Relaxed structures from a DFT study of Si on Al's site near the interface of amorphous Al2O3 on amorphous InGaZn4O7

They can include metastable forms and reference structures, such as a clean host or a free molecule. Learned potentials proposed many of the starting structures, and made any amorphous part.

A periodic cell (Al51Ga11In11O155SiZn44, net moment 1 μB), relaxed in HSE06:
273
Lattice="11 0 0 0 11 0 0 0 25.5228" pbc="T T T"
Al 3.623 1.368 0.007
Zn 3.564 4.4 0.037
O 5.511 3.899 0.141
O 8.572 7.767 0.149
Zn 0.56 1.355 0.228
Al 10.695 4.585 0.314
Zn 2.21 7.015 0.404
Zn 10.518 7.916 0.448
Zn 5.093 8.623 0.384
Ga 6.636 0.5 0.499
O 7.012 9.734 0.555
In 7.581 5.818 0.676
O 3.206 8.874 0.76
Zn 8.611 2.29 1.417
O 2.995 5.623 1.406
O 6.012 7.202 1.408
O 3.95 1.872 1.66
O 10.421 1.548 1.817
O 7.757 3.98 2.039
O 6.861 1.367 2.09
O 10.883 4.469 2.089
O 0.88 7.608 2.068
In 7.753 8.451 2.111
In 5.709 3.205 2.272
Zn 4.463 6.52 2.385
O 8.65 6.573 2.516
Zn 1.369 5.683 2.58
Zn 2.375 8.924 2.634
Zn 10.743 10.898 2.828
O 9.543 9.352 2.95
O 1.693 10.711 2.933
Ga 3.057 0.974 3.037
Zn 0.333 2.792 3.157
O 4.863 4.876 3.313
Zn 10.517 7.704 3.54
In 8.928 4.819 3.632
O 3.798 7.921 3.612
O 6.963 9.584 3.63
O 4.412 0.019 3.817
O 2.18 2.455 3.783
Zn 6.327 0.65 3.851
O 5.55 2.534 4.366
Zn 5.278 8.967 4.437
O 1.95 5.472 4.452
Ga 8.645 10.003 4.603
O 10.191 3.381 4.682
In 3.426 3.864 4.668
O 10.277 0.155 4.793
Zn 5.755 5.729 4.835
O 0.938 8.395 4.849
O 9.954 6.323 5.007
Zn 2.613 7.31 5.079
O 7.577 5.021 5.277
Zn 0.964 10.318 5.342
O 7.675 0.424 5.354
O 6.353 7.385 5.552
Zn 4.284 0.529 5.694
In 0.374 4.823 5.748
O 8.925 8.642 5.816
Zn 9.424 1.579 5.91
Ga 8.129 6.863 5.899
O 4.66 4.649 6.096
O 2.439 0.259 6.2
In 6.457 3.235 6.186
O 5.056 9.759 6.206
In 10.757 7.93 6.588
O 1.843 3.602 6.684
O 3.258 7.728 6.851
Zn 6.628 10.811 6.907
O 5.388 1.47 7.033
Zn 1.53 1.688 7.023
O 8.194 2.458 7.154
Zn 5.334 8.121 7.21
O 0.572 6.173 7.436
O 0.764 9.511 7.424
Zn 2.851 9.614 7.405
O 10.717 1.479 7.598
O 8.72 6.877 7.73
Zn 4.694 5.122 7.98
O 6.261 4.042 8.216
Zn 2.34 6.799 8.246
Zn 9.705 2.866 8.538
Ga 1.982 3.847 8.541
O 5.608 6.766 8.542
O 6.769 9.667 8.455
Zn 4.241 1.195 8.574
Zn 0.049 10.834 8.634
Zn 6.998 2.354 8.799
Zn 7.323 5.627 8.821
O 2.579 2.14 8.938
O 3.852 10.312 8.939
Zn 10.263 5.717 8.956
O 3.135 5.125 9.149
In 8.325 8.506 9.094
O 8.8 4.467 9.366
O 0.415 4.014 9.45
O 9.516 10.107 9.702
O 5.685 1.409 9.946
O 2.378 7.727 9.883
O 8.575 2.034 10.095
Zn 5.706 10.243 10.09
O 10.478 7.104 10.294
O 1.174 10.955 10.257
O 7.55 7.107 10.416
Zn 5.545 7.282 10.401
In 2.856 9.611 10.684
Ga 8.571 0.354 10.815
In 2.145 1.687 10.986
Ga 8.436 3.674 11.109
Ga 1.113 7.244 11.086
Zn 3.486 5.099 11.218
O 4.767 8.842 11.255
Ga 5.413 2.457 11.409
O 6.624 3.866 11.409
Zn 0.41 4.39 11.402
Zn 10.794 9.944 11.372
O 7.165 10.41 11.394
O 3.722 3.182 11.599
Zn 8.998 6.946 11.71
O 3.466 0.309 11.839
O 9.602 4.924 11.868
O 4.956 6.133 11.953
O 1.719 5.755 12.09
O 1.197 8.8 12.061
O 9.786 0.375 12.187
O 0.72 2.632 12.176
O 9.385 8.613 12.693
Zn 6.471 5.286 12.795
O 8.482 2.628 12.934
Zn 4.721 7.835 12.97
Zn 7.745 9.58 13.023
Ga 10.188 1.921 13.112
O 5.62 1.616 13.162
Al 4.097 0.536 13.434
O 7.991 6.201 13.652
Zn 0.019 8.574 13.693
Zn 9.672 5.279 13.807
O 3.012 7.524 13.906
Zn 4.272 3.252 14.026
Al 2.007 6.064 14.038
Ga 7.105 2.412 14.118
O 6.326 8.3 14.124
Zn 1.539 2.704 14.158
O 3.157 1.655 14.31
O 2.713 4.427 14.282
O 0.243 6.678 14.278
O 10.605 3.782 14.424
O 6.153 4.042 14.369
O 4.217 9.988 14.353
O 0.15 1.274 14.484
O 7.194 10.617 14.64
O 1.229 9.637 14.849
Al 2.843 8.924 14.944
Al 7.568 7.301 14.978
Al 5.775 9.722 15.241
Al 0.37 0.003 15.581
O 7.775 1.879 15.787
O 9.008 7.846 15.872
Al 8.118 0.176 15.989
O 4.355 5.67 16.033
O 1.843 6.008 16.049
O 9.712 10.442 15.998
Al 10.767 3.793 16.138
Al 5.886 4.756 16.066
Al 0.208 6.701 16.089
O 4.529 3.207 16.202
Al 2.966 4.407 16.174
O 1.494 3.236 16.32
O 6.855 6.346 16.267
O 5.257 0.144 16.61
O 10.086 5.434 16.612
O 3.165 8.425 16.591
O 6.317 8.883 16.707
O 7.36 4.137 17.012
Al 9.724 8.969 16.974
O 0.95 0.487 17.099
Al 4.814 1.768 17.142
O 0.325 8.2 17.087
O 9.857 2.864 17.256
Al 3.482 6.479 17.397
Al 7.952 2.531 17.526
Al 8.488 5.407 17.515
Al 1.559 1.99 17.586
O 7.694 0.001 17.732
Al 6.4 7.459 17.804
Al 1.921 8.653 17.834
O 3.067 4.719 17.961
Al 6.053 10.224 17.961
O 3.249 1.456 18.09
O 6.139 2.29 18.232
O 5.001 6.578 18.438
O 7.762 6.629 18.593
O 2.423 7.208 18.628
O 9.466 9.454 18.669
O 2.36 10.051 18.834
O 1.071 2.941 18.972
O 8.766 1.901 19.088
Al 10.163 3.103 19.105
O 9.134 4.592 19.073
O 5.965 8.85 19.087
Al 8.892 0.142 19.224
Si 3.32 0.295 19.269
O 4.935 0.102 19.405
Al 2.505 4.207 19.523
Al 5.741 3.114 19.718
O 6.445 4.703 20.04
O 0.746 8.48 20.049
Al 10.009 8.514 20.04
O 3.951 3.136 20.108
O 1.123 5.327 20.059
Al 8.18 5.645 20.145
Al 5.184 5.937 20.07
O 10.7 0.301 20.249
Al 2.052 6.963 20.331
O 9.366 7.003 20.459
Al 1.143 10.173 20.453
O 3.558 5.602 20.631
Al 5.038 8.641 20.576
O 7.731 10.806 20.551
O 2.497 0.452 20.695
O 10.479 3.084 20.942
Al 6.119 0.364 21.01
O 3.305 8.353 20.968
O 5.912 2.094 21.139
O 5.856 7.158 21.175
Al 0.544 4.404 21.413
Al 10.723 1.484 21.645
O 9.559 9.221 21.615
O 5.298 9.958 21.685
Al 4.271 2.661 21.84
O 2.171 3.796 22.003
O 8.364 5.572 22.007
O 1.827 6.672 22.125
Al 9.037 7.306 22.18
Al 8.426 10.489 22.211
O 0.989 10.091 22.318
O 9.229 1.14 22.502
Al 3.281 5.352 22.503
Al 2.362 0.342 22.593
O 3.967 1.148 22.706
Al 2.979 8.074 22.745
O 1.085 1.639 22.845
O 4.716 4.107 22.798
O 6.827 0.348 22.928
O 10.77 4.852 22.947
O 7.639 7.972 22.971
O 4.219 6.838 23.139
Al 5.987 7.223 23.072
O 10.448 7.518 23.245
Al 8.94 4.61 23.335
O 7.551 3.394 23.374
Al 10.628 9.321 23.363
Al 5.061 10.519 23.409
Al 7.896 1.678 23.533
O 3.262 9.851 23.462
Al 1.654 3.287 23.742
Al 0.825 6.373 23.653
O 8.967 9.961 23.868
Al 6.041 4.237 23.996
O 2.272 5.099 24.057
O 5.76 8.863 24.089
O 6.561 5.892 24.185
O 1.95 7.875 24.214
Al 7.713 8.892 24.549
O 3.043 2.752 24.698
O 5.049 0.42 25.046
Al 2.124 9.582 24.998
O 0.403 3.166 25.055
O 9.078 4.743 25.107
O 0.306 9.546 25.051
O 7.996 1.472 25.246
O 2.171 0.356 25.381
O 0.338 6.162 25.4

A periodic cell (Al103Ga22In22O310SiZn88, charge +1), relaxed in HSE06:
546
Lattice="11 11 0 -11 11 0 0 0 25.5228" pbc="T T T"
Zn 3.576 4.395 0.029
Al -7.374 12.358 0.034
Al 3.622 12.354 0.028
Zn 3.569 15.396 0.04
O -2.429 18.771 0.149
Zn 0.562 1.345 0.214
O -2.429 7.762 0.167
Zn 0.563 12.358 0.185
O -5.473 14.905 0.157
O 5.516 14.883 0.161
Al -0.297 4.581 0.317
Al -0.307 15.6 0.324
Zn 2.243 6.985 0.366
Zn -0.473 7.907 0.436
Zn -5.901 8.624 0.38
Zn 5.096 8.637 0.358
Zn 2.233 17.992 0.372
Zn -0.476 18.926 0.407
Ga -4.354 11.498 0.5
Ga 6.646 11.505 0.494
O -3.991 9.731 0.564
O 7.014 9.738 0.554
In -3.412 5.822 0.666
In -3.418 16.835 0.659
O -7.789 8.856 0.768
O 3.207 8.851 0.765
O 3.005 5.615 1.413
O -4.979 7.199 1.419
O 6.018 7.208 1.407
Zn -2.379 13.3 1.401
Zn 8.622 13.293 1.417
O 3.001 16.623 1.417
O -7.036 12.873 1.686
O 3.96 12.865 1.686
O -0.563 1.557 1.834
O -0.565 12.562 1.817
O -3.22 14.986 2.05
O -3.224 3.981 2.058
O -0.113 4.473 2.097
O 0.879 7.605 2.089
In -3.244 8.451 2.107
In 7.756 8.462 2.094
O -4.125 12.367 2.095
O 6.871 12.364 2.099
O -0.121 15.489 2.104
O 0.878 18.614 2.075
In -5.27 14.207 2.262
In 5.723 14.199 2.262
Zn 4.47 6.527 2.371
Zn 4.467 17.524 2.38
O -2.336 6.582 2.54
O -2.338 17.593 2.533
Zn 1.372 5.699 2.564
Zn -8.627 8.916 2.619
Zn 2.378 8.909 2.609
Zn 1.371 16.708 2.571
Zn -0.282 10.903 2.79
Zn 10.739 10.902 2.822
O -1.456 9.357 2.941
O -1.459 20.368 2.939
O -9.307 10.7 3.009
O 1.682 10.69 3.035
Ga -7.937 11.969 3.048
Ga 3.059 11.967 3.044
Zn 0.338 13.803 3.148
Zn 0.343 2.803 3.157
O 4.875 4.88 3.303
O 4.877 15.877 3.306
Zn -0.496 7.7 3.54
Zn -0.502 18.705 3.526
In -2.061 4.827 3.639
O -7.199 7.92 3.615
O 3.8 7.915 3.615
O -4.036 9.583 3.627
O 6.958 9.581 3.622
In -2.056 15.833 3.63
O 2.189 2.458 3.792
O -6.586 11.025 3.838
O 4.401 11.019 3.84
O 2.182 13.454 3.788
Zn 6.307 11.645 3.851
Zn -4.679 11.652 3.854
O 1.961 5.469 4.441
Zn -5.705 8.945 4.439
Zn 5.295 8.937 4.439
O -5.432 13.548 4.355
O 5.548 13.545 4.358
O 1.967 16.465 4.441
In 3.44 3.869 4.634
Ga -2.356 10.003 4.589
Ga 8.635 10.003 4.584
In 3.446 14.858 4.633
O -0.784 3.407 4.681
O -0.786 14.405 4.675
Zn -5.239 5.714 4.838
O -0.727 11.159 4.779
O 10.27 11.154 4.794
Zn -5.242 16.717 4.833
O 0.929 8.383 4.866
O 0.925 19.377 4.853
O -1.034 6.309 5.016
O -1.029 17.305 5.01
Zn 2.615 7.318 5.078
Zn 2.612 18.317 5.073
Zn 1.021 10.329 5.181
O -3.416 5.017 5.283
Zn -10.02 10.307 5.284
O -3.414 16.024 5.275
O -3.327 11.413 5.36
O 7.667 11.417 5.351
O -4.651 7.369 5.556
O 6.341 7.369 5.56
In 0.39 4.838 5.737
Zn -6.735 11.477 5.722
Zn 4.254 11.468 5.727
In 0.392 15.828 5.73
O -2.072 8.624 5.776
O -2.077 19.619 5.763
Ga -2.875 6.861 5.906
Zn -1.585 12.527 5.945
Zn 9.412 12.532 5.943
Ga -2.884 17.861 5.901
O -6.355 15.638 6.084
O 4.642 15.638 6.087
O -5.92 9.739 6.199
O 5.084 9.74 6.195
O -8.583 11.235 6.21
O 2.402 11.222 6.209
In -4.548 14.221 6.183
In 6.445 14.215 6.186
In -0.255 7.94 6.595
In -0.264 18.917 6.583
O 1.806 3.594 6.68
O 1.803 14.58 6.678
O 3.243 18.729 6.847
O 3.242 7.727 6.854
Zn -4.372 10.8 6.915
Zn 6.626 10.805 6.91
Zn 1.523 1.672 7.036
O -5.623 12.458 7.022
O 5.367 12.456 7.021
Zn 1.512 12.658 7.041
O 8.185 13.45 7.149
O -2.81 13.457 7.147
Zn -5.675 8.125 7.228
Zn 5.317 8.133 7.235
O 0.558 6.163 7.424
Zn -8.213 9.591 7.443
O 0.561 17.155 7.417
O 0.729 20.489 7.433
O 0.738 9.459 7.508
Zn 2.761 9.588 7.455
O -0.296 1.472 7.598
O -0.304 12.463 7.608
O -2.269 6.905 7.729
O -2.261 17.908 7.721
Zn 4.685 5.12 7.971
Zn 4.687 16.113 7.977
Zn 2.323 6.793 8.248
O -4.745 15.043 8.191
O 6.259 15.041 8.194
Zn 2.329 17.782 8.235
Ga 1.973 3.839 8.535
O -5.397 6.755 8.537
O 5.602 6.758 8.54
O -4.234 9.651 8.457
O 6.764 9.651 8.45
Ga 1.969 14.832 8.532
Zn -1.294 2.858 8.553
Zn -6.762 12.185 8.578
Zn 4.236 12.181 8.582
Zn -1.299 13.857 8.556
Zn 0.04 21.826 8.639
Zn 0.036 10.825 8.661
Zn -3.684 5.627 8.832
Zn -4.008 13.367 8.805
Zn 6.998 13.367 8.81
Zn -3.691 16.629 8.834
O -7.162 10.303 8.927
O 3.835 10.299 8.929
O -8.44 13.123 8.9
O 2.558 13.12 8.908
Zn -0.745 5.72 8.967
Zn -0.752 16.717 8.957
O 3.12 5.123 9.121
In -2.671 8.512 9.132
In 8.324 8.511 9.129
O 3.116 16.118 9.119
O 0.403 4.01 9.437
O -2.205 4.465 9.35
O 0.395 15.01 9.426
O -2.215 15.468 9.352
O -1.499 10.12 9.714
O 9.509 10.117 9.696
O 2.37 7.726 9.879
O -5.319 12.408 9.939
O 5.687 12.403 9.935
O 2.352 18.741 9.851
Zn -5.296 10.242 10.098
Zn 5.703 10.239 10.094
O -2.443 13.042 10.088
O 8.57 13.037 10.087
O -9.828 10.956 10.248
O -0.537 7.117 10.286
O 1.173 10.961 10.269
O -0.542 18.117 10.274
O -3.455 7.094 10.416
Zn -5.464 7.276 10.399
Zn 5.531 7.273 10.405
O -3.459 18.092 10.411
In -8.149 9.607 10.689
In 2.85 9.609 10.697
Ga -2.438 11.37 10.833
Ga 8.57 11.363 10.823
In -8.859 12.683 10.975
In 2.147 12.686 10.988
Ga -2.566 3.674 11.114
Ga 1.1 7.255 11.084
Ga -2.583 14.677 11.114
Ga 1.097 18.254 11.067
Zn 3.474 5.1 11.232
O -6.238 8.838 11.244
O 4.766 8.84 11.248
Zn 3.475 16.097 11.232
Zn 0.41 4.39 11.401
Zn -0.213 9.969 11.412
O -3.835 10.403 11.393
O 7.178 10.386 11.374
Ga -5.606 13.466 11.402
Ga 5.409 13.462 11.4
O -4.399 14.882 11.384
O 6.616 14.878 11.371
Zn 0.404 15.395 11.39
Zn -0.212 20.954 11.386
O -7.306 14.175 11.508
O 3.71 14.176 11.518
Zn -2.01 6.956 11.732
Zn -2.015 17.945 11.723
O -7.528 11.308 11.825
O 3.483 11.311 11.827
O -1.396 4.928 11.855
O -6.049 6.135 11.944
O -1.405 15.926 11.853
O 4.947 6.136 11.954
O 1.2 19.804 12.046
O 1.712 5.759 12.073
O 1.199 8.808 12.058
O 1.711 16.764 12.056
O 0.724 2.636 12.163
O -1.213 11.421 12.184
O 9.794 11.4 12.18
O 0.728 13.652 12.163
O -1.598 8.645 12.674
O -1.601 19.632 12.658
Zn -4.525 5.293 12.779
Zn -4.542 16.284 12.804
O -2.521 2.633 12.907
O -2.543 13.631 12.908
Zn -6.273 7.839 12.975
Zn 4.732 7.847 12.983
Zn -3.253 9.586 13.035
Zn 7.748 9.578 13.027
Ga -0.807 1.943 13.123
O -5.388 12.631 13.149
O 5.632 12.626 13.141
Ga -0.813 12.971 13.13
Al -6.9 11.53 13.425
Al 4.116 11.532 13.426
O -2.996 6.226 13.623
O -3.011 17.218 13.631
Zn 0.026 8.575 13.705
Zn 0.019 19.574 13.689
Zn -1.324 5.28 13.805
Zn -1.336 16.279 13.801
O 3.015 7.525 13.899
O 3.008 18.532 13.888
Al 2.014 6.063 14.045
Al 2.006 17.07 14.034
O -4.663 8.315 14.112
O 6.34 8.318 14.118
Ga -3.894 13.41 14.122
Ga 7.118 13.42 14.115
Zn -6.705 14.232 14.106
Zn 4.305 14.254 14.07
Zn 1.552 2.702 14.154
Zn 1.563 13.691 14.154
O 2.726 15.433 14.242
O 0.227 17.668 14.242
O 2.725 4.42 14.264
O 0.238 6.672 14.26
O 4.228 9.984 14.345
O -7.838 12.646 14.299
O 3.185 12.661 14.294
O 6.184 15.062 14.34
O -0.416 3.759 14.412
O -6.78 9.986 14.35
O 0.189 12.249 14.434
O -0.457 14.736 14.401
O -4.837 15.046 14.378
O 0.173 1.264 14.467
O -3.81 10.635 14.634
O 7.217 10.63 14.619
O 1.231 20.63 14.842
Al -8.154 8.919 14.948
O 1.241 9.629 14.855
Al -3.43 7.306 14.974
Al 2.858 8.919 14.952
Al -3.428 18.311 14.979
Al -5.221 9.733 15.247
Al 5.792 9.755 15.256
Al -10.625 10.999 15.576
Al 0.368 11.002 15.568
O -3.221 12.88 15.784
O 7.799 12.889 15.772
O -1.957 18.836 15.845
O -1.979 7.832 15.862
O 4.352 5.667 16.032
O 1.836 5.997 16.02
O -1.289 10.424 15.972
O 9.719 10.438 15.987
Al -2.876 11.175 15.99
Al 8.124 11.184 15.986
O 4.349 16.69 16.013
O 1.823 17.012 16.004
Al -0.23 3.782 16.129
Al 0.206 6.701 16.078
Al -0.243 14.78 16.116
Al 2.962 15.434 16.147
Al -5.102 15.774 16.079
Al 5.893 15.766 16.054
Al 0.186 17.709 16.062
Al 2.958 4.42 16.175
O -4.178 6.366 16.241
O -6.468 14.202 16.209
O 4.587 14.245 16.161
O 1.499 3.233 16.307
O 1.489 14.261 16.268
O -4.154 17.358 16.253
O -0.897 5.423 16.604
O -7.834 8.416 16.594
O 3.182 8.409 16.596
O -5.73 11.142 16.613
O 5.322 11.161 16.559
O -0.913 16.424 16.587
O -4.66 8.89 16.703
O 6.359 8.896 16.706
O -3.601 4.155 16.974
Al -1.269 8.962 16.974
O -3.638 15.141 17.023
Al -1.273 19.969 16.969
O 0.329 8.187 17.08
O -10.042 11.488 17.09
O 0.902 11.54 17.071
Al 4.834 12.783 17.11
O 0.328 19.194 17.08
Al -6.175 12.764 17.154
O -1.162 13.879 17.247
O -1.13 2.859 17.258
Al 3.499 6.489 17.41
Al 3.506 17.487 17.398
Al -2.471 5.388 17.531
Al 1.614 13 17.532
Al -3.04 13.526 17.531
Al 7.958 13.54 17.524
Al -2.48 16.378 17.533
Al 1.566 1.99 17.583
O -3.287 11.004 17.733
O 7.722 11.018 17.729
Al -4.587 7.451 17.791
Al 6.416 7.465 17.808
Al 1.923 8.655 17.834
Al 1.917 19.638 17.842
O 3.282 12.539 17.946
O 3.07 15.727 17.933
O 3.064 4.726 17.957
Al -4.923 10.222 17.965
Al 6.067 10.247 17.976
O -7.744 12.451 18.087
O -4.852 13.29 18.24
O 6.163 13.34 18.203
O -5.985 6.572 18.44
O 5.019 6.563 18.436
O -3.23 6.61 18.577
O 2.419 7.203 18.632
O -3.217 17.616 18.58
O 2.433 18.195 18.629
O -1.526 9.435 18.671
O -1.525 20.452 18.664
O -8.631 10.045 18.829
O 2.213 10.039 18.842
O 1.087 13.943 18.924
O 1.083 2.941 18.969
Al -0.821 3.094 19.111
O -1.848 4.585 19.084
O -5.027 8.845 19.085
O 5.978 8.827 19.081
O -2.219 12.897 19.088
O 8.778 12.907 19.094
Al -0.812 14.081 19.098
O -1.836 15.585 19.09
Al -2.071 11.138 19.243
Al 8.908 11.147 19.219
O 5.083 11.135 19.326
Si -7.67 11.289 19.262
Al 3.323 11.343 19.252
O -6.055 11.101 19.402
Al 2.517 4.217 19.523
Al 2.498 15.168 19.473
Al -5.249 14.119 19.725
Al 5.735 14.1 19.714
O -4.552 4.692 20.049
Al -0.987 19.518 20.041
O 0.752 19.473 20.035
O 1.13 5.317 20.073
Al -5.806 5.933 20.075
Al 5.191 5.943 20.078
Al -0.996 8.504 20.058
O -7.042 14.136 20.107
O 3.941 14.12 20.105
O -4.543 15.708 20.052
O 1.148 16.295 20.068
Al -2.807 16.641 20.146
O -0.285 0.296 20.248
Al -2.823 5.631 20.15
O 0.728 8.42 20.15
Al 2.023 6.979 20.338
O -0.337 11.256 20.262
Al 2.076 17.932 20.332
Al -9.846 10.164 20.44
Al 1.173 10.153 20.422
O -1.661 6.995 20.464
O -1.637 18.01 20.462
O 3.57 5.591 20.639
Al -5.948 8.638 20.578
Al 5.038 8.651 20.569
O -3.267 10.812 20.553
O 7.756 10.806 20.554
O 3.574 16.599 20.642
O -8.491 11.448 20.689
O 2.438 11.429 20.787
Al 6.103 11.348 20.86
O -0.472 14.037 20.936
O -0.502 3.071 20.951
O -7.683 8.347 20.971
O 3.311 8.343 20.979
Al -4.88 11.366 20.997
O -5.085 13.095 21.146
O 5.902 13.072 21.14
O -5.135 7.155 21.185
O 5.854 7.167 21.186
Al 0.559 4.391 21.423
Al 0.57 15.365 21.418
O -1.484 9.188 21.634
O -1.431 20.221 21.625
Al -0.27 1.47 21.651
O -5.699 9.962 21.685
O 5.298 9.992 21.658
Al -0.251 12.436 21.661
Al 4.26 13.637 21.844
Al -6.729 13.664 21.841
O 2.185 3.78 22.023
O -2.632 5.554 22.02
O 2.188 14.771 22.037
O -2.621 16.567 22.014
O 1.838 6.649 22.14
O 1.834 17.662 22.127
Al -1.97 7.301 22.185
Al -2.574 10.492 22.213
Al 8.412 10.49 22.219
Al -1.958 18.305 22.182
O -9.993 10.078 22.306
O 0.94 10.088 22.36
Al 3.285 5.354 22.507
O -1.766 12.136 22.512
O 9.24 12.135 22.514
Al 3.291 16.335 22.507
Al -8.624 11.334 22.571
Al 2.347 11.329 22.578
Al -8.016 8.069 22.741
Al 2.983 8.077 22.748
O -7.029 12.15 22.712
O 3.958 12.155 22.764
O -6.28 15.101 22.816
O 4.718 15.085 22.814
O 1.094 1.619 22.865
O -4.174 11.35 22.941
O 1.067 12.63 22.923
O -0.215 15.833 22.949
O -0.217 4.833 22.963
O -3.364 7.934 23.009
O 7.644 7.968 22.974
O 6.846 11.327 22.983
Al -5.015 7.209 23.081
Al 5.985 7.232 23.071
O -6.78 6.831 23.15
O 4.22 6.838 23.159
Al -2.049 4.594 23.339
O -0.562 7.503 23.266
Al -2.043 15.603 23.334
O -0.547 18.511 23.252
Al -0.367 20.322 23.342
Al -0.38 9.313 23.373
Al -5.933 10.532 23.407
Al 5.069 10.571 23.379
O -3.438 14.395 23.389
O 7.558 14.383 23.396
O -7.736 9.861 23.476
O 3.257 9.853 23.478
Al -3.098 12.676 23.533
Al 7.904 12.663 23.543
Al 0.829 17.364 23.645
Al 0.822 6.368 23.652
Al 1.661 3.276 23.753
Al 1.649 14.275 23.762
O -2.042 9.957 23.88
O 8.982 9.954 23.874
Al -4.948 15.239 23.998
Al 6.044 15.216 24.003
O 2.283 5.091 24.077
O -5.242 8.866 24.093
O 5.764 8.873 24.077
O 2.28 16.101 24.074
O -4.457 5.877 24.213
O 1.941 7.875 24.215
O -4.441 16.897 24.196
O 1.953 18.878 24.212
Al 7.71 8.903 24.537
Al -3.29 8.886 24.552
O -7.961 13.735 24.726
O 3.014 13.745 24.756
Al -8.867 9.581 25
Al 2.12 9.579 24.997
O 0.315 20.557 25.041
O 0.405 3.156 25.069
O -1.916 4.74 25.118
O 0.298 9.54 25.078
O -5.947 11.423 25.062
O 5.051 11.419 25.07
O 0.392 14.179 25.082
O -1.919 15.755 25.113
O -2.994 12.473 25.251
O 8.022 12.475 25.265
O 0.351 6.155 25.414
O 0.346 17.168 25.405
O -8.819 11.336 25.472
O 2.175 11.33 25.484
